Relaxed structures from a DFT study of one impact of a neutral 50 eV Ar atom on α-quartz SiO2(0001) with 9.7 geminal silanols per nm², after 9.7 exchanges per nm² of OH for F; incident along the normal, aimed at a point 0.1 Å from the highest Si atom, on a line that passes 0.91 Å from F 1.3 Å above the top and 0.10 Å from Si at the top

They can include metastable forms, forms that only their symmetry keeps from distorting, and reference structures, such as a clean host or a free molecule. Many lattices were held, and may come from another functional. Learned potentials proposed many of the starting structures, and made any amorphous part.

A slab after an impact (14 F, 14 H, 70 O and 35 Si atoms), relaxed in r2SCAN with the first 49 atoms held:
133
Lattice="6.4392 11.153 0 -12.8783 0 0 0 0 23.5" pbc="T T F"
O -7.98 0.035 2
H 0.004 0.703 2.009
O 0.299 1.628 2
H -4.596 2.296 2.009
O -4.301 3.221 2
H -9.195 3.89 2.009
O -8.9 4.815 2
H -0.916 5.483 2.009
O -0.621 6.408 2
H -5.515 7.076 2.009
O -5.221 8.001 2
H 2.764 8.669 2.009
O 3.058 9.595 2
H -1.836 10.263 2.009
H -6.244 0.006 2.192
H -10.844 1.599 2.192
H -2.565 3.192 2.192
H -7.164 4.786 2.192
H 1.115 6.379 2.192
H -3.485 7.972 2.192
H 4.794 9.565 2.192
O -5.337 0.274 2.441
O -9.937 1.867 2.441
O -1.658 3.46 2.441
O -6.257 5.053 2.441
O 2.022 6.647 2.441
O -2.578 8.24 2.441
O -7.177 9.833 2.441
Si -8.772 0.968 3.098
Si -0.493 2.562 3.098
Si -5.092 4.155 3.098
Si 3.187 5.748 3.098
Si -1.413 7.341 3.098
Si -6.012 8.935 3.098
Si 2.267 10.528 3.098
O -3.202 0.513 3.697
O -7.801 2.107 3.697
O 0.478 3.7 3.697
O -4.122 5.293 3.697
O -8.721 6.887 3.697
O -0.442 8.48 3.697
O -5.042 10.073 3.697
O -0.869 1.538 4.291
O -5.468 3.131 4.291
O -10.068 4.724 4.291
O -1.789 6.317 4.291
O -6.388 7.911 4.291
O 1.891 9.504 4.291
O -2.709 11.097 4.291
Si -2.105 0.673 4.901
Si -6.761 2.381 4.919
Si 1.557 3.938 4.896
Si -3.054 5.534 4.869
Si -7.667 7.137 4.879
Si 0.584 8.745 4.911
Si -3.991 10.315 4.907
O -2.507 4.077 5.362
O -10.671 2.568 5.474
O -7.164 5.756 5.516
O -6.233 1.001 5.606
O -3.492 8.929 5.571
O 1.103 7.418 5.679
O 4.646 10.514 5.728
O 4.447 8.059 5.924
O -0.29 9.633 5.943
O -11.186 0.052 6.038
O -7.495 3.244 6.059
O 0.838 4.814 6.055
O -3.667 6.361 6.105
O -2.741 1.64 6.395
Si -11.147 1.55 6.634
Si -2.907 3.39 6.746
Si -7.496 4.724 6.719
Si -0.359 11.069 6.666
Si 0.781 6.262 6.782
Si -3.744 7.844 6.754
O 0.281 2.135 7.033
Si 4.369 9.277 6.969
O -8.232 0.338 7.253
O -4.347 3.633 7.258
O -8.985 4.979 7.304
O -0.695 6.466 7.404
O -5.2 8.015 7.406
O 3.17 10.494 7.63
O -1.749 3.528 7.871
O -6.415 4.923 7.872
O -2.649 8.046 7.933
O -7.186 9.598 7.85
Si -2.697 0.869 7.951
O -10.316 1.571 8.012
O 1.798 6.299 8.036
F 3.542 8.325 8.03
O 0.551 10.861 7.982
Si -0.561 2.519 8.339
F -5.855 2.36 8.384
Si -8.945 0.936 8.598
Si 3.069 5.466 8.605
Si -1.442 7.218 8.633
Si -6.033 8.741 8.582
O -1.304 1.094 8.661
Si -5.407 3.917 8.689
Si 1.874 10.744 8.807
O -3.856 1.044 9.078
O -8.187 2.1 9.378
O -10.361 4.182 9.416
O -4.174 4.783 9.389
O -0.424 8.264 9.354
O -5.115 9.775 9.416
O 0.168 3.1 9.612
O -6.616 7.616 9.579
O -2.755 10.865 9.622
O -1.949 6.15 9.717
O -8.917 6.271 9.655
O 1.725 9.709 9.992
O -6.267 3.812 10.168
Si 1.55 3.392 10.398
Si -3.048 5.192 10.427
Si -7.925 7.242 10.437
Si -3.848 9.975 10.383
Si 0.623 8.621 10.516
Si -7.315 2.701 10.609
F -10.722 1.996 10.802
F -3.185 8.592 10.76
F 4.22 8.592 10.815
F -2.283 3.912 10.956
F 1.404 7.343 10.986
F -6.631 1.47 11.344
F -8.346 3.34 11.627
F 1.22 4.176 11.715
F -3.617 5.924 11.701
F -4.311 10.612 11.74
F -7.486 6.557 11.776
F -0.107 9.244 11.755
